| formula | system | functional | remark | net Mo GPC at 300 °C [atoms/nm²] |
|---|---|---|---|---|
| thermal ALD of Mo on Mo(321) from MoCp(CO)2(NO), then NH3 | doses: 10 Pa for 2 s then 100 Pa for 10 s, with 5 s purges | a mean-field microkinetic model on RPBE//rev-vdW-DF2 (worse than guessing on published processes) | this model missed its lab check; every site acts as a step edge in the model; the model has no sink for the precursor's carbon, so any that stays limits growth; saturation is unsure, as dense layers rebuild the surface; no growth of Mo, with solid C favoured; that may be false, as this functional puts deposition too far uphill; not yet steady | 0.00 |